{"formula": "CsCl-type ITl (100) surface", "xc": "r2SCAN+rVV10", "E_surf [J/m^2]": 0.30}
{"formula": "SSb4Sc5 (112) surface", "sg": "I4/mmm, #139", "xc": "DFT (r2SCAN)", "E_surf [J/m^2]": 0.61}
{"formula": "Ga8SbAs7", "sg": "F-43m", "case": "(311) surface", "xc": "DFT (r2SCAN)", "E_surf [J/m^2]": 0.80}
{"formula": "V2Cr3Si3", "sg": "Ibam", "case": "(211) surface", "xc": "DFT (r2SCAN)", "E_surf [J/m^2]": 2.18}
{"formula": "KS4Ta2 (010) surface", "sg": "Imm2, #44", "xc": "r2SCAN+rVV10", "E_surf [J/m^2]": 0.41}
{"formula": "Al2Fe3Th (11-21) surface", "sg": "P6/mmm, #191", "xc": "DFT (r2SCAN)", "E_surf [J/m^2]": 1.68}
{"formula": "Gd2Pt (011) surface", "sg": "Pnma, #62", "xc": "DFT (r2SCAN)", "E_surf [J/m^2]": 1.09}
{"formula": "Na3NbO4 (31-1) surface", "sg": "C2/m, #12", "xc": "r2SCAN+rVV10", "remark": "may be polar", "E_surf [J/m^2]": 1.06}